DFT results

1. Ag2GaSnTe4 in Fmm2, #42: r²SCAN+rVV10 volume-normalised absorption cross-section of a small spherical particle in water over 400–700 nm 7.5 μm²/μm³, volume-normalised absorption cross-section of a small spherical particle in water over 700–1350 nm 7.5 μm²/μm³
2. La2Ir3CuSn4 in P-4m2, #115: r2SCAN meta-GGA 5d orbital population per La atom (occupied states) 2.1, centre of gravity of the occupied La 5d states with respect to the Fermi energy -2.37 eV, 4f orbital population per La atom (occupied states) 0.2, centre of gravity of the occupied La 4f states with respect to the Fermi energy -1.65 eV, 5d orbital population per Ir atom (occupied states) 8.2, centre of gravity of the occupied Ir 5d states with respect to the Fermi energy -2.46 eV